Computed values

According to PBEsol, Ce<sub>4</sub>Pt<sub>3</sub>GeIn<sub>2</sub> (space group Amm2) has a bulk modulus B<sub>0</sub> of 102 GPa. According to PBEsol, RbVN2 (space group Fd-3m) has a bulk modulus B<sub>0</sub> of 111 GPa.